- V_O near the SiO2/relaxed Si0.25Ge0.75(001) interface, within a-SiO2, 4.0 Å beyond interface 1, first shell of 2 Si: r²SCAN (remark: one site in one model; one charge is only metastable; not converged with the cell's size; the same calculation in HSE06 missed its lab check) energy of the +2/+1 transition level relative to the valence-band edge of Si0.25Ge0.75 -1.06 eV, energy of the +2/0 transition level relative to the valence-band edge of Si0.25Ge0.75 -2.00 eV